Computed values

At the r2SCAN+rVV10 level, Mg7SBr12 (space group R-3) shows a mean Bader charge (Mg) of 1.71 e, a mean Bader charge (S) of -1.71 e and a mean Bader charge (Br) of -0.86 e.